junction with 3 atomic layers of ZnS sandwiched between Zn and Si(110) | Our DFT code (PBE) | electron barrier height: 0.924 eV | decimal logarithm of the density of states at the middle of the band gap: 12.94 per eV and cm² | separation work: 0.877 J m⁻²
Cl4Cs2I2Pd (I4/mmm, tetragonal) | r²SCAN+rVV10 | formation energy per atom: -1.36 eV per atom
Ag(100)|ZnO|NiO|NiO at +0.6% strain | VASP (PBE+U) | electron work function: 3.91 eV | ordering energy: 47.5 meV | separation work: 0.344 J m⁻²
half-Heusler PdSbY | r²SCAN+rVV10 | formation energy per atom: -1.24 eV per atom
ScAu2Al (Fm-3m), (110) surface | r²SCAN+rVV10 | E_vac − E_F: 4.05 eV
HfO2: monoclinic HfO2 with 3 C and 1 Ti added, and 1 Hf and 1 O removed, in charge state +2, structure 34c0c7 | Our DFT code (PBEsol) | energy relative to the initial configuration: 0.35 eV
Rh3Au-coated iridium (111) at 110 °C under a strain of +1.5% | RPBE energies in a Boltzmann average over cells with 0 to 3 CO | adsorbed CO coverage: 0.50 ML
Rb3GdO3 (C2/m) | r²SCAN | V/N: 24.2 Å³/atom
ZrGa2Al (I-4m2), (001) surface | r²SCAN | surface energy: 1.68 J m⁻²
Si: the Si(001) surface with 1 Ge, 4 O and 1 H added, and 1 Si removed, structure e1574b | Our DFT code (PBEsol) | energy relative to the initial configuration: -5.27 eV
La3PS3 (R3c, rhombohedral) | r²SCAN | calculated band gap: 1.33 eV
(0001)-oriented Cs2Pt surface (P63/mmc, hexagonal) | PBE | surface energy: 0.11 J m⁻²
Po4ScTe2Zr2 (P2/m, monoclinic) | r²SCAN+rVV10 | formation energy per atom: -0.89 eV per atom
TiN/HfO2 (2.4 nm)/SiO2 (0.5 nm) stack with 1 Al and 2 Zr in the cap plane, 3 vacancies in the oxygen plane, 4 vacancies in the contact plane and 3 O in the second plane | PBEsol rigid separation | separation work: 7.19 J m⁻²
BCdO5Sb (C2/c, monoclinic) | r²SCAN | crystal density: 6.28 g cm⁻³ | formation energy with respect to competing phases: 79 meV atom⁻¹ | crystal binding energy relative to isolated atoms: 4.79 eV per atom
4H-SiC, doped with 10^18.1 cm⁻³ Al and 10^19.8 cm⁻³ Ge, grown at 1750 °C with anion share 1 | VASP (PBEsol with hybrid band edges) | base-10 logarithm of the hole concentration per cm³: 16.05 | acceptor ionisation energy: 0.354 eV | chemical-potential supersaturation: -0.236 eV
KPdPb (Pnma) | r²SCAN | crystal density: 7.33 g cm⁻³ | crystal binding energy relative to isolated atoms: 2.84 eV per atom | DOS at E_F: 0.55 per eV per atom
CN2Nd2O2 (P63/mmc, hexagonal) | r²SCAN (remark: 4f moments left out) | magnetic moment: 0.00 μ_B/atom
+0.5% strained surface of H–Si–O–Si(O)–NH2 dimers | PBE | combined strain and steric hindrance energy: 0.50 eV per dimer | IP: 4.25 eV
Br2Ca2O2Zn (I4/mmm, tetragonal) | r²SCAN+rVV10 | magnetic moment: 0.00 μ_B/atom
AcIr4Lu3 (P4/mmm, tetragonal) | r²SCAN | formation energy per atom: -0.82 eV per atom
double perovskite Ba2MgO6Te | r²SCAN+rVV10 | V/N: 13.3 Å³/atom
diamond NV⁻ center under an applied strain of (−0.5, −0.5, 0)% | ΔSCF r²SCAN with Berry-phase dipoles | Stark dipole Δμ_z: 2.26 D
CH3-terminated Si6 slab with an H-passivated back side at +1.5% strain and a sheet hole concentration of 8.5×10¹² cm⁻² | Our DFT code (LDA, charged gate) | Stark contribution to the band-gap shift: -69 meV | applied gate voltage: -0.166 V | capacitance-equivalent thickness t_CET: 1.75 nm